DFT results

harmonic transition-state theory on RPBE//rev-vdW-DF2 run on breakdown of WO(C₂H₅)F₃ already adsorbed on tungsten (110) into WOF₃* and C₂H₅* finished: lg(k_fwd/s⁻¹) at 200 °C = 6.7, lg(k_fwd/s⁻¹) at 300 °C = 7.9, lg(k_fwd/s⁻¹) at 400 °C = 8.7, log10(k_rev/s⁻¹) at 300 °C, per site at unit coverages = -2.4
DFT-PBEsol run on Os at the coincidence interface of Cu(111) with β-Si3N4(0001), one solute atom per 0.50 nm², matched at 9:1 surface cells, rotated by 0°, Si3N4 strained by -0.3% and -0.3% (remark: the same calculation in r2SCAN missed its lab check; an idealized interface, with no sites tried inside the Si3N4; the conductor would break within itself first; the fracture surfaces are metastable; includes a transfer of charge that parted faces wouldn't have) finished: Rice-Wang ΔW_sep per solute, solute retained on the cleaved Si₃N₄ surface (< 0 embrittling) = 1.47 eV
DFT-r2SCAN run on indium monophosphide (InP) in #216, As substituting for P at the P core of a 90° Shockley partial, Burgers vector 1/6⟨112⟩, line along ⟨110⟩, glide plane (111), core structure: glide set, with the double-period reconstruction, one defect per 16.7 Å of line finished: shortest interatomic distance from As in the bulk crystal (charge state 0) = 2.62 angstrom, Löwdin partial charge of As in the bulk for the 0 charge state = -0.26 e, relaxation volume Ω_rel in the bulk for charge state 0 = 5.1 Å^3
RPBE//rev-vdW-DF2 run on Ni(CH2CHCH2)Cp adsorbed on Al-terminated NiAl(100) (remark: the same calculation in rev-vdW-DF2 missed its lab check on binding energies) finished: adsorption Gibbs free energy ΔG_ads(T, p) at T = 200 °C and p = 10 Pa, harmonic approximation = -0.59 eV, adsorption Gibbs free energy ΔG_ads(T, p) at T = 300 °C and p = 10 Pa, harmonic approximation = -0.29 eV, adsorption Gibbs free energy ΔG_ads(T, p) at T = 400 °C and p = 10 Pa, harmonic approximation = 0.00 eV
ωB97M-V//ωB97X-D3(BJ) run on gaseous Pd(OH)(dmap), name: (1-dimethylamino-2-propoxo)(hydroxo)palladium finished: anion relaxation energy (E_relaxed − E_neutral geometry) = -0.60 eV
DFT-r2SCAN run on Ga₂O₃ in the amorphous state, Ga atom (bonded to 5 O at 1.87 to 1.98 Å) (the higher in coupling of 2 such), quenched structure 6, no defects (remark: such values missed their lab check; a learned potential made the glass) finished: NQCC C_Q for Ga-71 = 19.0 MHz, asymmetry parameter of the nuclear quadrupole interaction = 0.59
DFT-r2SCAN run on rutile tin(IV) oxide, point defect C_{O}, spin state with total moment 0 μB for defect charge +4 and 1 μB for defect charge +3, metastable form of the defect at charge +3 (remark: it has rearranged away from the named sites; one charge is never the lowest (negative U); the same atoms are lower as another defect; such values missed their lab check) finished: structural relaxation energy of the q = +4 state from the atomic positions of the q = +3 state = 0.71 eV, Huang–Rhys factor in charge state +4, starting from the geometry of charge state +3 = 22, effective mode energy in charge state +4, one-dimensional +4/+3 configuration coordinate = 23 meV, effective mode energy in charge state +3, one-dimensional +4/+3 configuration coordinate = 15 meV, emission linewidth at 0 K for hole capture by the +3 charge state = 0.46 eV
DFT-r2SCAN run on cubic Y2O3 in Ia-3, Bi on Y's site, charge -2, on the Y site with 6 O at 2.25 to 2.33 Å (remark: such values missed their lab check) finished: initial-state O 1s core-level binding energy shift relative to the pristine crystal for an atom 3.7 Å from the defect center = -0.48 eV, initial-state O 1s core-level binding energy shift relative to the pristine crystal for an atom 3.9 Å from the defect center = -0.58 eV
RPBE-D3(0) on r2SCAN+rVV10 geometries run on single F atom on free-standing 1H-MoS₂ (monolayer), two S vacancies, one per face, at the shortest possible distance (remark: r2SCAN+rVV10 missed the one such barrier measured; bonds of the sheet break open; only between two bound sites, not for getting free; leaving the opening costs more; partly strain, at r2SCAN+rVV10's lattice constant) finished: energy barrier for passing through the sheet from the landing site = 2.33 eV
r2SCAN ΔSCF on r2SCAN+rVV10 geometries run on O(2×1)/Mo(110) with threefold-hollow adsorption at θ_O = 0.5, C atom (bonded to 2 H, N and C; one of 4 alike) of intact adsorbed Hf(NEtMe)4, adsorbed at an areal density of 0.55/nm² (remark: not checked against measurements; at best metastable, as a reacted form is lower) finished: core-level C 1s binding-energy shift (relative to C bonded to 2 H, N and C in gaseous Hf(NEtMe)4, after adding the adsorbate-free surface's work function) = -0.88 eV, initial-state part of the C 1s shift (relative to C bonded to 2 H, N and C in gaseous Hf(NEtMe)4, after adding the adsorbate-free surface's work function) = 1.00 eV, final-state (screening) part of the C 1s shift (relative to C bonded to 2 H, N and C in gaseous Hf(NEtMe)4, after adding the adsorbate-free surface's work function) = -1.88 eV
r2SCAN+rVV10 + harmonic transition-state theory on rescaled r2SCAN geometries and vibrations run on ruthenia (RuO₂) in #136, Ar interstitial migration, at 1 bar Ar, parallel to [001] (fastest direction), dilute-solution model ignoring compound formation (remark: not checked against measurements; run without spin, though r2SCAN would give the crystal moments; the small cell strains the interstitial, raising its energy; reaching this path from the most stable site may cost more) finished: log₁₀[Φ/(atoms m⁻¹ s⁻¹)] at 100 °C = -109.1, log₁₀[Φ/(atoms m⁻¹ s⁻¹)] at 400 °C = -54.1, log₁₀[Φ/(atoms m⁻¹ s⁻¹)] at 800 °C = -28.6
r2SCAN+rVV10 run on octafluorocyclobutane adsorbed on Ge(100)-(2×1), with one H on each dimer atom, molecularly adsorbed at 0.78 per nm² finished: deformation energy of the substrate = 0.01 eV, adsorbate deformation energy = 0.01 eV, adsorbate-surface interaction energy relative to the deformed fragments = -0.33 eV, change in nonlocal dispersion energy on adsorption = -0.27 eV
transition-state theory on RPBE//r2SCAN+rVV10 run on hydroxylated α-cristobalite SiO₂(101) with 4.9 single silanols per nm², reaction O-AlEt2* + O3 → O-AlEt(OOOEt)* (oxidant's insertion; following O-H* + AlEt3 → O-AlEt2* + C2H6; the grafted Al is bonded to one O and one OH of the surface), in-plane supercell area 1.63 nm² (remark: not checked against measurements; a barrierless path may exist; a lower path may exist; a spin crossing wasn't calculated; an electron probably moves on adsorption; its electronic state is in doubt; one determinant describes ozone poorly; the surface has already gained unpaired spins) finished: log₁₀ of the first-order rate constant for reaction from the adsorbed state, in s⁻¹, at 100 °C = 10.6, log₁₀ of the first-order rate constant for reaction from the adsorbed state, in s⁻¹, at 200 °C = 11.0, log₁₀ of the first-order rate constant for reaction from the adsorbed state, in s⁻¹, at 300 °C = 11.2, log₁₀ of the first-order rate constant for reaction from the adsorbed state, in s⁻¹, at 400 °C = 11.3
r2SCAN+rVV10 run on (2×1)-reconstructed Si(100) surface with each dimer atom capped by a single H, etch step (*Si)2SiBr2 → the surface without it + SiBr2(g) (SiBr2 leaving; once the site has reacted with 1 HBr), A_cell = 1.18 nm² (remark: the saddle covers only part of the step) finished: Si-Si distance at the transition state (a bond that the reaction breaks, shorter of two) = 2.40 Å, Si-Si distance at the transition state (a bond that the reaction breaks, longer of two) = 3.49 Å
DFT-r2SCAN run on ordered Hf₀.₅Zr₀.₅O₂ in #7, C_{O}-Al_{Hf} pair, polar orthorhombic phase, Hf and Zr in alternate (001) planes, charge 0, at a 3-fold site of O, C1 symmetry, atom: the defect's Al, with 3 O and 1 C as neighbours finished: on-site IFC along the stiffest principal axis (rest of the lattice fixed) = 32.9 eV/Å², middle eigenvalue of the on-site force-constant matrix with all other atoms held fixed = 20.6 eV/Å², on-site force constant along the softest direction (all other atoms fixed) = 11.2 eV/Å²
DFT-r2SCAN run on GaAs in F-43m, Zn on Ga's site at the perfect screw dislocation, Burgers vector 1/2⟨110⟩, line along ⟨110⟩, core structure: glide set, reconstructed with a double period, one defect per 16.0 Å of line finished: shortest interatomic distance from Zn in the bulk crystal (charge state -1) = 2.43 angstrom, Löwdin partial charge of Zn in the bulk for the -1 charge state = 1.26 e
r2SCAN on HSE06 geometries run on aluminium nitride (AlN), V_{N}-Ga_{Al} pair, charge +2, spin 1/2, about Cs symmetry, nucleus: Ga with 3 N at 1.89 to 1.90 Å, part of the defect and with the most spin finished: e²qQ/h for ⁶⁹Ga = 70.6 MHz, atomic spin population (Voronoi partitioning) = 0.216 electrons
RPBE at r2SCAN's lattice run on 4H-carborundum, P_{Si}-P_{C} pair, 4H polytype, charge 0, Cs symmetry, local vibrational mode: the 3rd highest of 3, mostly of atoms other than the defect's P, in a phonon gap (remark: its lab check passed, but had no case like this) finished: harm. freq. = 697 cm-1
DFT-r2SCAN run on melt-quenched amorphous InGaZnO₄ (quench rate 3 K/ps), O atom (bonded to 1 In and 2 Ga at 1.83 to 2.13 Å), quenched structure 6, no defects (remark: such values missed their lab check; a learned potential made the glass) finished: ¹⁷O quadrupolar coupling constant C_Q = 4.79 MHz, asymmetry parameter of the nuclear quadrupole interaction = 0.83
PBE0-D3(BJ)//ωB97X-D3(BJ) run on the gas-phase ligand exchange Ta(C2H5)F4 + Zn(C2H5)2 → Ta(C2H5)2F3 + Zn(C2H5)F (remark: not checked against measurements) finished: Δ_rH(298 K) = 58.6 kJ/mol
HSE06 on r2SCAN geometries run on In-Zn-O in the amorphous phase (In:Zn at. ratio 1:1), H atom (neighbours Zn at 1.62 Å (which has 3 O), In at 1.86 Å (4 O); nearest O at 2.46 and 2.50 Å; H at 2.20 Å) at an O vacancy holding two H (charge 0; as two H on metals; the missing O was bonded to 3 In and 1 Zn; nearest metals Zn at 1.9 Å, In at 2.1 Å, In at 2.2 Å, In at 2.8 Å and In at 3.0 Å) (remark: such values missed their lab check, which had only other elements; a learned potential made the glass) finished: NQCC C_Q for ²H = 0.075 MHz, asymmetry parameter of the nuclear quadrupole interaction = 0.32
r2SCAN ΔSCF on r2SCAN+rVV10 geometries run on bare Ir(111) slab, C atom (in C4H12N2Si; bonded to 3 H and N; one of 4 alike) of reacted SiH2(NMe2)2 (split into C4H12N2Si (on Ir) and 2 × H (on Ir)), adsorbed at an areal density of 0.98/nm² (remark: its lab check passed, but had no case like this; other products may be lower; the hole is probably overscreened in this small cell; a charge-transfer final state, so the main line may lie higher) finished: C 1s core-level binding energy (CLBE, Fermi-level reference, aligned to one measured peak) = 285.70 eV
HSE06 on r2SCAN geometries run on Ga-Zn-O in the amorphous phase (Ga:Zn at. ratio 1:2), Zn atom (neighbours O at 1.87 and 1.88 Å; nearest metal Zn at 2.59 Å; 2.51 Å from the defect) at an O vacancy holding one H (charge 0; as H on metal; the missing O was bonded to 1 Ga and 3 Zn; nearest metals Ga at 2.0 Å, Zn at 2.0 Å, Zn at 2.5 Å, Zn at 2.5 Å and Zn at 2.8 Å) (remark: not checked against measurements; a learned potential made the glass; the isotropic part lacks core polarization; this form is never the stable one in HSE06) finished: isotropic ⁶⁷Zn hyperfine coupling constant = 318 MHz, principal ⁶⁷Zn hyperfine coupling constant of smallest magnitude = 304 MHz, intermediate-magnitude principal component of the zinc-67 hyperfine interaction = 310 MHz, ⁶⁷Zn hyperfine coupling A_zz (largest-magnitude principal value) = 339 MHz
DFT-PBEsol run on Pca2₁ Hf₀.₅Zr₀.₅O₂:C (3.12% anion-site substitution, 3.12% of O sites vacant for charge compensation), 0 GPa, Hf₁₆Zr₁₆C₂O₆₀ quasirandom supercell, single configuration (remark: not checked against measurements) finished: arithmetic mean of the Voigt and Reuss bulk moduli = 215 GPa, G_VRH = 96 GPa